DFT results

Within N12-SX, a Ba1 Mg3(110) slab in Fm-3m (11.0 Å film) is found to have an electronic DOS in a window of about ±0.2 eV centered on the Fermi energy of 0.582 states/eV per atom.
Within vdW-DF-cx, Ta3W2Mo2 in P-1 is found to have an electronic DOS in a window of about ±0.2 eV centered on the Fermi energy of 0.585 states/eV per atom.
Within hybrid DFT (HSE06), a CrB-type manganese monoboride(100) slab (4.4 Å film) is found to have an electronic DOS in a window of about ±0.2 eV centered on the Fermi energy of 0.268 states/eV per atom, a spin polarization P close to the Fermi level of -15.34 % and a largest atomic spin magnetic moment of 3.772 μ_B.
The (110) surface of BaSrIn in F-43m (14.4 Å film) was studied in HSE03, where its electronic DOS in a window of about ±0.2 eV centered on the Fermi energy equals 1.417 states/eV per atom.
Within DFT (PBEsol), RuCo4Ni2 in I4mm is found to have an electronic DOS in a window of about ±0.2 eV centered on the Fermi energy of 1.263 states/eV per atom, a spin polarization P close to the Fermi level of -46.51 % and a largest atomic spin magnetic moment of 1.720 μ_B.
Within hybrid DFT (HSE06), an ordered LaTe0.75S0.25(11-20) slab in R-3m (6.5 Å film) is found to have an electronic DOS in a window of about ±0.2 eV centered on the Fermi energy of 0.449 states/eV per atom.
Within DFT (PBEsol), a Nb4 Pt3 Rh1(110) slab in P4/mmm (5.9 Å film) is found to have an electronic DOS in a window of about ±0.2 eV centered on the Fermi energy of 0.815 states/eV per atom.
Within DFT (r2SCAN), a perovskite yttrium orthoferrite(100) slab (5.5 Å film) is found to have an electronic DOS in a window of about ±0.2 eV centered on the Fermi energy of 0.198 states/eV per atom, a spin polarization P close to the Fermi level of -35.90 % and a largest atomic spin magnetic moment of 3.367 μ_B.
Within vdW-DF-C09, a copper disulfide(11-20) slab in R-3m (12.7 Å film) is found to have an electronic DOS in a window of about ±0.2 eV centered on the Fermi energy of 0.462 states/eV per atom.
Nb3B4 in Immm was studied in DFT (r2SCAN), where its electronic DOS in a window of about ±0.2 eV centered on the Fermi energy equals 0.279 states/eV per atom.
Within hybrid DFT (HSE06), an ordered W0.4Mo0.6(110) slab in I4/mmm (6.7 Å film) is found to have an electronic DOS in a window of about ±0.2 eV centered on the Fermi energy of 0.656 states/eV per atom.
Within hybrid DFT (HSE06), HfFeGe in P4/nmm is found to have an electronic DOS in a window of about ±0.2 eV centered on the Fermi energy of 0.465 states/eV per atom.
Within rev-vdW-DF2, the (100) surface of YGeS in I4/mmm (7.5 Å film) is found to have an electronic DOS in a window of about ±0.2 eV centered on the Fermi energy of 0.456 states/eV per atom.
A (11-20)-oriented film of La3 N1 Zn1 (about 11 Å thick (on the ordered crystal's own axes)) was studied in hybrid DFT (HSE06), where its electronic DOS in a window of about ±0.2 eV centered on the Fermi energy equals 0.648 states/eV per atom.
a Ca5 Mg1(11-20) slab in P-6m2 (5.7 Å film) was studied in DFT (r2SCAN), where its electronic DOS in a window of about ±0.2 eV centered on the Fermi energy equals 1.339 states/eV per atom.
The (001) surface of Au3CuIn in Pmmn (15.6 Å film) was studied in DFT (r2SCAN), where its electronic DOS in a window of about ±0.2 eV centered on the Fermi energy equals 0.413 states/eV per atom.
Within r²SCAN-L, Co2 Ge2 Sc1 Zn1 in P-3m1 is found to have an electronic DOS in a window of about ±0.2 eV centered on the Fermi energy of 0.599 states/eV per atom.
an Al1 Co1 Hf1 Ir1(110) slab in F-43m (8.7 Å film) was studied in vdW-DF-cx, where its electronic DOS in a window of about ±0.2 eV centered on the Fermi energy equals 0.594 states/eV per atom and its largest atomic spin magnetic moment equals 0.001 μ_B.
an Al1 Co1 Ti1(10-10) slab in P-62m (8.0 Å film) was studied in DFT (PBEsol), where its electronic DOS in a window of about ±0.2 eV centered on the Fermi energy equals 0.971 states/eV per atom and its largest atomic spin magnetic moment equals 0.000 μ_B.
Within hybrid DFT (HSE06), Bi1 Co1 La3 in I4/mcm is found to have an electronic DOS in a window of about ±0.2 eV centered on the Fermi energy of 0.438 states/eV per atom.
Within hybrid DFT (HSE06), the (100) surface of SrPd4Si4 in I4/m (8.3 Å film) is found to have an electronic DOS in a window of about ±0.2 eV centered on the Fermi energy of 0.177 states/eV per atom.
Within HISS, an Al4 Fe7 Ga1(10-10) slab in P-3m1 (3.5 Å film) is found to have an electronic DOS in a window of about ±0.2 eV centered on the Fermi energy of 0.276 states/eV per atom, a spin polarization P close to the Fermi level of -6.44 % and a largest atomic spin magnetic moment of 3.156 μ_B.
Within vdW-DF-C09, a Fe2 Hf1 Si2(010) slab in Pbcm (6.9 Å film) (remark: doubtful) is found to have an electronic DOS in a window of about ±0.2 eV centered on the Fermi energy of 0.523 states/eV per atom, a spin polarization P close to the Fermi level of -1.84 % and a largest atomic spin magnetic moment of 1.211 μ_B.
a Cd1 Zr1(110) slab in P4/nmm (6.5 Å film) was studied in DFT (r2SCAN), where its electronic DOS in a window of about ±0.2 eV centered on the Fermi energy equals 1.261 states/eV per atom.